Task: estimate the ωB97M-V/SMD//B3LYP-D4 with no outer waters result for [AgI₂]⁻(aq) (linear, singlet).
Answer: Ag–I Wiberg bond index 0.39